Simulation summary

GaMnAg2S4 (space group I-4) | r2SCAN meta-GGA | states at the Fermi level 0.43 per eV per atom
La3Ge5 (space group Fdd2) | r2SCAN meta-GGA | mean Bader charge (La) 1.45 e | mean Bader charge (Ge) -0.87 e
CuYb2Ge6 (space group C2/m) | r2SCAN meta-GGA | elastic constant (C44) 53.3 GPa | elastic constant (C55) 58.7 GPa | elastic constant (C66) 70.9 GPa | elastic constant (C15) -0.1 GPa | elastic constant (C25) -0.4 GPa | elastic constant (C35) 2.1 GPa
AlAg3Sc4 (space group R-3m) | r2SCAN meta-GGA | width of hyperbolic range 0.00 eV | mean interband ε2 from 800 to 2500 nm 16